Calculated properties

| crystal | case | method | remark | Te 3d binding energy shift with respect to the pristine bulk [eV] |
|---|---|---|---|---|
| zinc-blende cadmium telluride | substitutional In on the Cd site next to a Cd vacancy, charge -1, atom: Te with 3 Cd at 2.78 to 2.79 Å, 2.6 Å from the defect | HSE06 ΔSCF on r2SCAN geometries | such values missed their lab check, which had only other elements | -0.80 |